Simulation summary

HSE06-D3(BJ)//r2SCAN+rVV10 gives the etch step (*O)2(*S)SiF + HF(g) + HF(g) → (*O)(*S)SiF2 + *OH + HF(g) (HF breaking the Si-O back bond, with a second HF as the proton's relay; S in place of one of the site's O neighbours) on OH-terminated α-cristobalite SiO<sub>2</sub>(101) (4.9 single silanols/nm²) (in-plane supercell area: 1.63 nm2) (remark: not checked against measurements) an E<sub>ads</sub> of both molecules together before reaction (negative if bound) of -1.24 eV, an energy of the separated products relative to the separated reactants of 0.24 eV, an energy of the separated products relative to the separated reactants, at the most favourable site found of -0.22 eV and a final-state energy before desorption, relative to the separated reactants of -0.35 eV.